Calculated properties

When spinel Sn2GeN4 is calculated with hybrid DFT (HSE06), the calculated smallest direct gap is 2.03 eV and the calculated band gap with SOC is 2.03 eV.
When ordered Mg0.25Cd0.25Zn0.5Se [I-4] is calculated with hybrid DFT (HSE06), the calculated band gap Eg is 2.5 eV.
When the Pt3IrSb4(10-10) surface [P-3m1] (slab: large) is calculated with RPBE, the RPBE adsorption energy of H is -0.18 eV, the RPBE adsorption energy of S is -0.11 eV and the DFT-RPBE ΔΔE_ads(H − S) is -0.07 eV.
When HfZr2O6 [P42/mnm] is calculated with hybrid DFT (HSE06), the calculated smallest direct gap is 5.43 eV, the ρ is 6.64 g/cm3 and the energy above the lowest-energy combination of other phases is 45 meV/atom.
We ran DFT (r2SCAN) on Sc3GeN3 [P4/mmm] and found that its formation energy per atom is -1.6 eV per atom.
We ran r2SCAN+rVV10 on AlLi4CsAs2S [Cmce] and found that its incompressibility is 32 GPa.
When FeTi4Sn3O16 [C2/m] is calculated with r2SCAN+U, the shear modulus μ is 102 GPa and the E is 263 GPa.
When NbSiAs [P4/nmm] is calculated with DFT-PBEsol, the ρ is 6.84 g/cm3, the energy above the lowest-energy combination of other phases is -56 meV/atom and the electronic DOS g(EF) is 0.19 per eV per atom.
We ran DFT (r2SCAN) on Zr6Sc2N7 [Fm-3m] and found that its formation energy per atom is -1.9 eV per atom.
When Al3NbO12P2 [P-1] is calculated with DFT (r2SCAN), the r2SCAN-calculated ε_inf is 3.02.
When Li4Sc7Zr10N19 [P-3m1] is calculated with DFT (r2SCAN), the total magnetic moment per atom is 0.0 μ_B/atom.
When the Ga2Fe6B(10-10) surface [P-62m] is calculated with DFT (r2SCAN), the workfunction is 4.6 eV.
We ran DFT-PBEsol on the (0001) surface of LaHf6N9 [P-31m] and found that its valence band maximum below the vacuum level is 3.0 eV.
We ran DFT-PBEsol on Hf5GaLa3Se3S10 [C2/m] and found that its average volume per atom is 22 Å³ per atom.
When MnCuTeO6 [P42nm] is calculated with r2SCAN+U, the ρ is 6.07 g/cm3, the energy above the lowest-energy combination of other phases is -9 meV/atom and the electronic DOS g(EF) is 0.16 per eV per atom.
Measurements on VB2 (P6/mmm) find a Young's modulus of 510 GPa. We ran DFT (r2SCAN) on hexagonal VB2 and found that its shear modulus μ is 256 GPa and its E is 597 GPa.
We ran hybrid DFT (HSE06) on Al6GaSb7 [I-4m2] and found that its calculated band gap Eg is 1.6 eV.
We ran r2SCAN+rVV10 on Na4Rh2As4F [P4/mnc] and found that its average volume per atom is 18 Å³ per atom.
We ran DFT (r2SCAN) on Co2FeMn [P4/mmm] and found that its formation energy per atom is -0.2 eV per atom.
When MnTa2Si6 [Immm] is calculated with DFT (r2SCAN), the total magnetic moment per atom is 0.0 μ_B/atom.
When Li3Y4AgSe8 [R-3m] is calculated with DFT (r2SCAN), the average volume per atom is 24 Å³ per atom.
When LiSi3CN3 [Cmc21] is calculated with DFT (r2SCAN), the average electron effective mass is 0.49 m_0.
When ThAs2 [Pnma] is calculated with DFT (r2SCAN), the formation energy per atom is -1.2 eV per atom.
When YRuSi [P4/nmm] is calculated with DFT (r2SCAN), the shear modulus μ is 65 GPa and the E is 163 GPa.